Simulation summary

GGA-PBEsol run on ordered In0.8Ga0.2N (I-4m2) finished: shear modulus (VRH average) = 59.27 GPa, E_Hill = 156.2 GPa, elastic tensor component C11 = 241.6 GPa, elastic tensor component C12 = 64.37 GPa, elastic tensor component C13 = 121.3 GPa, elastic tensor component C33 = 189.1 GPa
r²SCAN run on CeRbS2 (R-3m), +6.75% shear, axes [11-20] and [0001] finished: largest on-site spin moment = 0.990 Bohr magnetons, strain energy per atom = 10.01 meV atom⁻¹, σ_shear = 1.572 GPa
PBEsol+D3(BJ) run on O3Sb2 (P63mc), pressure: 12 GPa finished: theoretical VBM–CBM gap = 0.69 eV [lab value: O3Sb2 (senarmontite, Fd-3m) at ambient pressure: band gap = 4.2 eV]
evGW0@PBEsol run on CdMgSeTe (R3m) finished: theoretical min. direct gap = 1.935 eV